β-Si3N4 (space group P63/m), C on N's site next to P on Si's site, in its lowest form at each charge / DD-r²SCAN (remark: the pair may not be bound; not checked against measurements) / relaxation volume (charge -2, Fermi level at the valence band top): 5.7 Å³ / relaxation volume (charge -2, Fermi level at the conduction band bottom): 1.2 Å³ / slope of the formation energy with tensile biaxial strain in the (001) plane (charge -2, Fermi level at the valence band top): -219 meV/% / slope of the formation energy with tensile strain under uniaxial stress along [100] (charge -2, Fermi level at the valence band top, minimum over orientations): -112 meV/% / slope of the formation energy with tensile strain under uniaxial stress along [100] (charge -2, Fermi level at the valence band top, maximum over orientations): 34 meV/%